Simulation summary

## rutile titanium dioxide, Os(Ti), charge +2, spin 1, about C2h symmetry, nucleus: Ti with 6 O at 1.90 to 2.10 Å, 3.65 Å from the atom with the most spin, mean of 2 alike
HSE results
remark: not checked against measurements; the sign means little, as η is near 1
quadrupole coupling constant eQV_zz/h for titanium-47: -23.4 MHz
quadrupole asymmetry parameter: 0.92